Calculated properties

DFT (PBEsol) run on ordered Sc0.5Al0.5N in P4/mmm, No. 123 finished: lowest Γ-point phonon frequency excluding acoustic modes (imaginary reported as negative) = 183.3 cm^-1
DFT (PBEsol) run on Cu4P10Si in R3m, No. 160 finished: average DOS within approximately ±0.4 eV of the Fermi level = 0.110 states/eV per atom
DFT-LDA run on MoO6Re in P4212, No. 90 finished: cell volume per atom = 13.0 Å³ per atom
DFT (PBEsol) run on TiTaRu2 in P4/mmm, -2% biaxial strain in the (110) plane finished: average DOS within approximately ±0.2 eV of the Fermi level = 0.768 states/eV per atom, mean Fermi speed = 3.301 10⁵ m/s, total energy per atom referenced to zero strain = 14.44 meV atom⁻¹, mean in-plane normal stress in the tension-positive convention = -7.540 GPa
DFT-LDA run on CrNbS4 in P-6m2 (remark: doubtful) finished: lowest Γ-point phonon frequency excluding acoustic modes (imaginary reported as negative) = 30.01 cm^-1
rSCAN run on Rb3BiCl6 in Fm-3m (remark: doubtful: it includes the strain energy of another functional's geometry) finished: heat of formation = -1.75 eV atom⁻¹
DFT (PBEsol) run on Li7O6Sb in R3, No. 146, +3.6% shear, axes [1-100] and [11-20] finished: CBM effective mass = 0.65 m_e
PBEsol+D3 run on ordered Mg0.5Cd0.5Ga2O4 in F-43m, No. 216 (remark: doubtful: it includes the strain energy of another functional's geometry) finished: heat of formation = -2.04 eV atom⁻¹